DFT results

crystal; symmetry; system; experiment; method; remark; ionization potential (IP) [eV]
Ag₂TeI₆; P3̄1m, trigonal; 2D sheet, 4 monolayers; -; r²SCAN; -; 6.00
Sn₂Ge₂S₃Se₅; -; 2D sheet; -; TASK; doubtful; 6.50
PbS; P6₃/mmc, hexagonal; (112̄0) face, 8.1 Å thick; PbS (Fm-3m): ionisation energy 5 eV (photoemission threshold); PBEsol; -; 4.46
LaFe2AlO6; Imm2; (100) surface, 11.1 Å film; -; HSE03; -; 6.42
YI₃; -; hafnium atom occupying an yttrium lattice site in a sheet, 1 out of 8; -; r²SCAN; -; 4.22
LaOAt; -; 2D sheet; -; r²SCAN; -; 6.26
HfS₂; R3̄m, rhombohedral; 2D sheet, layer number N = 1; -; HSE06+D3; -; 7.01
Na₂TlPS₄; I4̄2m, tetragonal; (100) face, 14.1 Å thick; -; SOGGA; -; 5.63
Ba₂Hf₃O₈; C2/m, monoclinic; (110) face, 11.4 Å thick; -; TM; -; 4.90
InSbTe₂; R3m, rhombohedral; (112̄0) face, 10.7 Å thick; -; HSE06; -; 4.22
Ca₂CuF₈; C2/m, monoclinic; (100) face, 8.9 Å thick; -; GAM; -; 7.34
V₂Se₃; P1̄, triclinic; (110) face, 8.0 Å thick; -; r²SCAN; "not the ground state; doubtful"; 5.03
SrAg₂GeS₄; I222, orthorhombic; (001) face, 3.8 Å thick; -; r²SCAN; -; 5.77
ZrSnS₄; P2₁, monoclinic; (100) face, 18.7 Å thick; -; HSE12; -; 7.33
HfSHBr; R3m, rhombohedral; 2D sheet, 2 monolayers; -; r2SCAN+D3(BJ); doubtful; 6.93
ordered MoSe₀.₅Te₁.₅; P2/m, monoclinic; 2D sheet, 4 monolayers; -; MS-PBEl; -; 4.88